DFT results

Task: estimate the GW (G0W0@r²SCAN) result for Al2 Co4 O9 (P-3c1) (start: r²SCAN).
Answer: calculated E_g 2.2 eV

Q: What does HSE06 hybrid DFT give for Al2 C1 O1 (I-42d)?
A: The calculated E_g is 2.8 eV.